First-principles data

r2SCAN+rVV10 gives Na3ErI6 [C2] a total (electronic + ionic) dielectric constant of 6.2.